{"compound": "rhombohedral ZnSn3Sb4", "space_group": "R3m, no. 160", "method": "r2SCAN+rVV10", "theoretical band gap [eV]": 0.00}
{"compound": "Ca4Bi0.467As1.533O", "space_group": "I4/mmm, no. 139", "system": "chemically disordered alloy", "method": "hybrid DFT (HSE06)", "theoretical band gap [eV]": 1.77}
{"compound": "NixFe1−xTa2O6 (x = 0.75)", "space_group": "P4_2/mnm, no. 136", "system": "chemically disordered alloy", "method": "hybrid DFT (HSE06)", "theoretical band gap [eV]": 2.58}
{"compound": "triclinic Bi7Ta3O18", "space_group": "P1, no. 1", "method": "DFT (r2SCAN)", "theoretical band gap [eV]": 3.00}